First-principles data

Q: What does MEAM (force field) give for MnCo2 (space group #164)?
A: The lowest zone-centre optic mode frequency (negative when imaginary) is 108.4 cm-1.

Q: What does LDA give for CaPd5 (space group #191) (lattice parameters set to SrPd5 values)?
A: The lowest zone-centre optic mode frequency (negative when imaginary) is 58.53 cm-1.

Task: estimate the LDA result for ZrPCl (space group #156) (ε_biax = +2.4% in the (0001) plane, all other strains zero).
Answer: lowest zone-centre optic mode frequency (negative when imaginary) 138.1 cm-1

Q: What does PBE give for Cu3SSe2 (space group #63)?
A: The lowest zone-centre optic mode frequency (negative when imaginary) is 24.70 cm-1.